| Compound | Space group | Functional | Absorption cross section per particle volume (C_abs/V) for a small sphere immersed in water, 400 to 700 nm [μm²/μm³] | Absorption cross section per particle volume (C_abs/V) for a small sphere immersed in water, 700 to 1350 nm [μm²/μm³] |
|---|---|---|---|---|
| Sc4Ni2IrCu | R-3m | r2SCAN meta-GGA | 22 | 7.6 |
| Sr2MgAl3Ge4 | #115 | r2SCAN meta-GGA | 11 | 6.6 |
| Ca7Al3N2 | Cmmm | r2SCAN meta-GGA | 15 | 9.0 |
| BaPt2SnSb | #11 | r2SCAN meta-GGA | 24 | 5.2 |
| Sr2Pd3GaSi4 | #115 | r2SCAN meta-GGA | 25 | 5.9 |
| Mg2TiZn6 | #191 | r2SCAN meta-GGA | 11 | 3.3 |
| La8CuIn2 | C2/m | r2SCAN meta-GGA | 15 | 4.1 |
| Sr2ScSnO6 | Fm-3m | r2SCAN meta-GGA | 0.53 | 15 |
| Zr3Ir2CuGa2Al | Amm2 | r2SCAN meta-GGA | 12 | 3.5 |
| Sc5CSe5 | #12 | r2SCAN meta-GGA | 7.2 | 3.0 |
| Y3PtTe | P21/m | r2SCAN+rVV10 | 23 | 6.6 |
| LaCuAu4Ga2 | #166 | r2SCAN meta-GGA | 21 | 3.2 |